At the r2SCAN level, Sr₂IrN₂ (I4/mmm, #139) shows a net spin moment of 0.00 Bohr magnetons per atom.
According to r2SCAN+rVV10, C₁₄H₁₇ClN₂ (P1̄, #2) has an energy above the convex hull of 177 meV atom⁻¹, a crystal binding energy relative to isolated atoms of 4.75 eV/atom and a density of 1.36 g/cm^3.
According to r2SCAN, CuGePSe (R3m, #160) has a N(EF) of 0.12 per eV per atom.
At the r2SCAN level, Pt₄GaSb (P4/mmm, #123) shows a Sb 5s orbital occupancy per atom of 1.6, an occupied Sb 5s band centre relative to EF of -10.54 eV, a Sb 5p orbital occupancy per atom of 3.1 and an occupied Sb 5p band centre relative to EF of -5.09 eV.
According to r2SCAN+rVV10, BiAuTe₂ (R3̄m, #166) has a basal-plane hole effective mass of 0.87 m0 and a mh* along c of 0.45 m0.
At the r2SCAN+rVV10 level, Sr₂BiAlSe₅ (Cmc2₁, #36) shows a 44 component of the elastic stiffness tensor in Voigt notation of 18.4 GPa, a 55 component of the elastic stiffness tensor in Voigt notation of 37.9 GPa and a 66 component of the elastic stiffness tensor in Voigt notation of 25.8 GPa.
At the r2SCAN level, Pd₃Se₂ (C2/c, #15) shows a hyperbolic window width of 0.00 eV and an average interband ε₂ between 800 and 2500 nm of 37.
At the r2SCAN+U+rVV10 level, KLiFeCl₅ (C2/c, #15) shows a Néel temperature of 8.6 K, a T_MFA of 12 K, a θCW of -9.5 K, a magnon bandwidth W of 1.3 meV, a fastest spin-wave speed of 0.94 km/s and a min. magnon speed of 0.32 km/s.